PBE run on orthorhombic Na2MnCl4 in Pbam, #55 finished: volumetric mass density = 2.47 g/cm³, signed distance to the hull of all other phases (positive above) = 18 meV/atom, cohesive energy (E_coh) = 3.21 eV/atom; vs measured: density 2.54 g/cm³ (Sr2PbO4 type, single crystal, X-ray density)
r2SCAN run on monoclinic Ba3MoO6 in P21/c, #14 finished: volumetric mass density = 5.94 g/cm³, signed distance to the hull of all other phases (positive above) = 23 meV/atom, cohesive energy (E_coh) = 5.67 eV/atom
r2SCAN+U run on cubic MgCoFe4O8 in F-43m, #216 finished: volumetric mass density = 4.76 g/cm³, signed distance to the hull of all other phases (positive above) = 25 meV/atom
r2SCAN+rVV10 run on Sr2Bi2Sn3I10 in R3m finished: volumetric mass density = 5.21 g/cm³, signed distance to the hull of all other phases (positive above) = 27 meV/atom, cohesive energy (E_coh) = 2.93 eV/atom
r2SCAN+U run on triclinic Li6Ni13Si6O32 in P-1, #2 finished: volumetric mass density = 4.82 g/cm³, density of states at the Fermi energy = 0.24 per eV per atom
PBE run on orthorhombic NbRuAs in Pnma, #62 finished: volumetric mass density = 9.58 g/cm³, cohesive energy (E_coh) = 6.06 eV/atom, density of states at the Fermi energy = 0.30 per eV per atom
r2SCAN run on hexagonal BN in P63/mmc, #194 finished: volumetric mass density = 2.21 g/cm³, signed distance to the hull of all other phases (positive above) = -1241 meV/atom, cohesive energy (E_coh) = 6.87 eV/atom; vs measured: density 2.25 g/cm³ (graphite-like, crystal specific gravity), cohesive energy 6.6 eV per atom (hexagonal)
r2SCAN run on tetragonal NdZrAs in P4/nmm, #129 finished: volumetric mass density = 7.17 g/cm³, signed distance to the hull of all other phases (positive above) = 60 meV/atom, density of states at the Fermi energy = 0.53 per eV per atom
r2SCAN+rVV10 run on tetragonal U2CoSb4 in P-4m2, #115 finished: volumetric mass density = 9.86 g/cm³, signed distance to the hull of all other phases (positive above) = -12 meV/atom, cohesive energy (E_coh) = 4.51 eV/atom, density of states at the Fermi energy = 0.76 per eV per atom
r2SCAN run on orthorhombic KCuVS3 in Cmcm, #63 finished: volumetric mass density = 3.49 g/cm³, signed distance to the hull of all other phases (positive above) = 99 meV/atom, cohesive energy (E_coh) = 4.06 eV/atom, density of states at the Fermi energy = 0.37 per eV per atom
r2SCAN run on trigonal AuCd in P31m, #157 finished: volumetric mass density = 13.66 g/cm³, signed distance to the hull of all other phases (positive above) = -6 meV/atom, cohesive energy (E_coh) = 2.46 eV/atom, density of states at the Fermi energy = 0.19 per eV per atom; vs measured: density 14.02 g/cm³ (trigonal, 298 K, X-ray density, X-ray diffraction)
r2SCAN run on Ca2Ag3Bi3S8 in R-3m finished: volumetric mass density = 5.91 g/cm³, signed distance to the hull of all other phases (positive above) = 7 meV/atom, cohesive energy (E_coh) = 3.55 eV/atom
r2SCAN run on tetragonal CsAgF4 in I4/mcm, #140 finished: volumetric mass density = 4.24 g/cm³, signed distance to the hull of all other phases (positive above) = 26 meV/atom, cohesive energy (E_coh) = 3.08 eV/atom
r2SCAN+rVV10 run on tetragonal KFeSe2 in I-42d, #122 finished: volumetric mass density = 3.76 g/cm³, signed distance to the hull of all other phases (positive above) = 79 meV/atom, cohesive energy (E_coh) = 3.64 eV/atom
r2SCAN run on cubic LuPd2Bi in Fm-3m, #225 finished: volumetric mass density = 12.51 g/cm³, cohesive energy (E_coh) = 4.43 eV/atom, density of states at the Fermi energy = 0.23 per eV per atom
r2SCAN run on cubic CaY3N3 in Pm-3m, #221 finished: volumetric mass density = 4.90 g/cm³, signed distance to the hull of all other phases (positive above) = 331 meV/atom, cohesive energy (E_coh) = 5.46 eV/atom, density of states at the Fermi energy = 0.08 per eV per atom
r2SCAN run on Na12BaSr4 in P-6m2 finished: volumetric mass density = 1.67 g/cm³, signed distance to the hull of all other phases (positive above) = 30 meV/atom, cohesive energy (E_coh) = 1.28 eV/atom, density of states at the Fermi energy = 0.71 per eV per atom
r2SCAN run on tetragonal Pb3O2S in I4/mmm, #139 finished: volumetric mass density = 6.07 g/cm³, signed distance to the hull of all other phases (positive above) = 185 meV/atom, cohesive energy (E_coh) = 3.72 eV/atom
r2SCAN run on cubic Yb3InF in Pm-3m, #221 finished: volumetric mass density = 9.30 g/cm³, signed distance to the hull of all other phases (positive above) = 133 meV/atom, cohesive energy (E_coh) = 3.24 eV/atom, density of states at the Fermi energy = 0.29 per eV per atom
r2SCAN run on hexagonal NaSrSb in P-62m, #189 finished: volumetric mass density = 4.03 g/cm³, signed distance to the hull of all other phases (positive above) = -75 meV/atom, cohesive energy (E_coh) = 2.84 eV/atom
PBE run on Sm4Pt7Al6 in Im-3m finished: volumetric mass density = 11.01 g/cm³, density of states at the Fermi energy = 0.50 per eV per atom
r2SCAN+rVV10 run on monoclinic ZrCl4 in P2/c, #13 finished: volumetric mass density = 2.85 g/cm³, cohesive energy (E_coh) = 4.41 eV/atom; vs measured: density 2.8 g/cm³ (specific gravity), cohesive energy 4.28 eV per atom (heats of formation)
r2SCAN run on tetragonal BaPbZr2O6 in P4/mmm, #123 finished: volumetric mass density = 7.07 g/cm³, signed distance to the hull of all other phases (positive above) = 46 meV/atom, cohesive energy (E_coh) = 6.45 eV/atom
r2SCAN run on monoclinic ordered VI0.5Br1.5 in Pc, #7 finished: volumetric mass density = 4.87 g/cm³, cohesive energy (E_coh) = 3.52 eV/atom
r2SCAN run on tetragonal Cs2AgZnF6 in P42/mnm, #136 finished: volumetric mass density = 5.53 g/cm³, cohesive energy (E_coh) = 3.51 eV/atom
r2SCAN run on orthorhombic Li2Cu2O3 in Immm, #71 finished: volumetric mass density = 4.16 g/cm³, cohesive energy (E_coh) = 4.06 eV/atom
r2SCAN+U+rVV10 run on rhombohedral MnMoCl6 in R-3, #148 finished: volumetric mass density = 3.35 g/cm³, signed distance to the hull of all other phases (positive above) = 36 meV/atom
r2SCAN run on GdTi6Sn4 in R-3m finished: volumetric mass density = 6.82 g/cm³, signed distance to the hull of all other phases (positive above) = -39 meV/atom, cohesive energy (E_coh) = 4.60 eV/atom, density of states at the Fermi energy = 0.57 per eV per atom
PBE run on cubic K2MnVF6 in Fm-3m, #225 finished: volumetric mass density = 3.33 g/cm³, signed distance to the hull of all other phases (positive above) = 78 meV/atom, cohesive energy (E_coh) = 4.40 eV/atom
r2SCAN run on cubic TaVRe2 in Fm-3m, #225 finished: volumetric mass density = 16.66 g/cm³, signed distance to the hull of all other phases (positive above) = 62 meV/atom, cohesive energy (E_coh) = 7.34 eV/atom, density of states at the Fermi energy = 0.27 per eV per atom
r2SCAN run on cubic Ni2CoSi in F-43m, #216 finished: volumetric mass density = 7.98 g/cm³, signed distance to the hull of all other phases (positive above) = 117 meV/atom, cohesive energy (E_coh) = 4.96 eV/atom, density of states at the Fermi energy = 1.12 per eV per atom
r2SCAN run on tetragonal GdNiIrSi2 in I-4m2, #119 finished: volumetric mass density = 9.72 g/cm³, signed distance to the hull of all other phases (positive above) = 35 meV/atom, cohesive energy (E_coh) = 5.99 eV/atom, density of states at the Fermi energy = 0.39 per eV per atom